According to DFT (r2SCAN), Ta3VN4 (space group P-6m2) has a density of 13.13 g/cm³, an energy above competing phases of 54 meV/atom, a cohesive energy of 7.27 eV/atom and a states at Fermi level of 0.04 per eV per atom.
According to DFT (r2SCAN), the (01-12) surface of BiMgO3 (space group R3) (remark: may be polar) has a surface energy of 0.65 J/m2.
At the DFT (r2SCAN) level, the (101) surface of Pt6GeSi (space group I-42m) shows a surface energy of 1.34 J/m2.
According to DFT (r2SCAN), La2O2(O2) (space group C2/m) has a shear modulus of 53 GPa and a Young's modulus of 141 GPa.
At the a learned potential, on a structure that the potential relaxed and DFT didn't level, Ti10Si5Te2 (space group Ccce) shows a volume by a learned potential, on a structure that it relaxed and DFT didn't of 16.39 Å³ per atom, a formation energy by a learned potential, on a structure that it relaxed and DFT didn't of -0.707 eV per atom and an energy above rivals by a learned potential, on a structure that it relaxed and DFT didn't of 43 meV per atom.
According to DFT (r2SCAN), the (1-20) surface of Mg8Zn3GaSe12 (space group P1) (remark: may be polar) has a surface energy of 0.47 J/m2.
At the DFT-PBEsol level, Hf9ZrInGa3C6Sb (space group P3m1) shows an energy of formation of -0.81 eV/atom.
At the hybrid DFT (HSE06) level, CsSi3P3 (space group C2/m) shows a calculated least direct gap of 0.94 eV.
At the DFT (r2SCAN) level, the (101) surface of Te2O5 (space group P21) shows a surface energy of 0.70 J/m2.
At the DFT (r2SCAN) level, the (11-1) surface of Fe5Pd3 (space group C2/m) shows a surface energy of 1.87 J/m2.
At the r2SCAN+U level, Ti6V8O20(BO4)(PO4) (space group P1) shows a calculated band gap of 1.15 eV.
According to DFT (r2SCAN), the (0001) surface of Au2Ti6N5 (space group R-3m) has a work function of 4.26 eV.
According to DD-r2SCANH with spin-orbit coupling, NaCaSbO4 (space group Pbcn) has an excess of the least direct gap over the band gap by DD-r2SCANH of 0.00 eV.
According to r2SCAN+rVV10, TaNCl2 (space group C2/m) has a net moment of 0.00 μB/atom.
According to DFT (r2SCAN), the (001) surface of Ra4Nb6O13 (space group I4/mmm) has a work function of 2.14 eV.
According to r2SCAN+rVV10, Rh4GeSbAs2 (space group Pm) has an energy of formation of -0.55 eV/atom.